Computed values

When a top Si atom (originally bonded to 4 O) carrying 4 OiPr (the surface has 4 H on its O atoms) on amorphous SiO2 presenting 1.4 free OH per nm² (1.45 nm² cell) is calculated with r2SCAN+rVV10 (remark: a state may be metastable; another Si also takes a fifth neighbour, which the equation doesn't show; one patch of a glass that a learned potential made; the site is in a strained three-membered ring; the surface is metastable, as it has a lower form), the Bader charge of the Si atom is 3.32 e, the total Bader charge of the ligands is -3.27 e, the outward displacement of the Si atom is 2.84 Å and the number of the Si atom's remaining bonds to the surface is 0.
When the reaction N-H* + Ta(OEt)5 → N-Ta(OEt)4* + EtOH (first ligand exchange) on NH2/NH-terminated β-Si3N4(0001) (6.0 and 6.0 nm⁻², respectively) (1.50 nm² cell) is calculated with rev-vdW-DF2//r2SCAN+rVV10 (remark: not checked against measurements), the adsorption energy before reaction (negative if bound) is -1.21 eV, the reaction energy (from the separated reactants to the separated products) is -0.10 eV, the reaction energy (from the separated reactants to the adsorbed products, before desorption) is -0.57 eV and the desorption energy of the gaseous product is 0.46 eV.